formula, space group, measured, functional, heat of formation [eV atom⁻¹]
eulytite (bismuth orthosilicate), -, -, r2SCAN meta-GGA, -2.2
NaTi2BrCl8, P21/m, -, r2SCAN+U+rVV10, -1.7
hexagonal lead telluride, P63/mmc, PbTe (Fm-3m): formation enthalpy = -69.5 kJ/mol, r2SCAN+rVV10, -0.5
hexagonal Fe12Tb2As7, P-6, -, r2SCAN meta-GGA, -0.3
BeSi3B21P3, Pm, -, r2SCAN meta-GGA, -0.2
tetragonal MgAg2GeTe4, I-4, -, r2SCAN+rVV10, -0.3
tetragonal In4HgBr5, P4/m, -, r2SCAN+rVV10, -0.6
rhombohedral SiAsTe3, R3m, -, r2SCAN meta-GGA, 0.1
hexagonal TlSbO3, P6322, -, r2SCAN+rVV10, -1.4
TiFeCo4Si2, P4/mmm, -, r2SCAN meta-GGA, -0.5
tetragonal Cd2HgAg2, I4/mmm, -, r2SCAN+rVV10, 0.0
monoclinic ScBiSe3, P21/m, -, r2SCAN+rVV10, -1.2
orthorhombic NbTe5, Cmcm, -, vdW-DF-cx, -0.2
tetragonal In2MgGeP4, I-42m, -, HSE06 hybrid DFT, -0.4
triclinic As2Cl5, P-1, -, rev-vdW-DF2, -0.7
tetragonal Ga3Zn2, I4/mmm, -, vdW-DF-cx, 0.0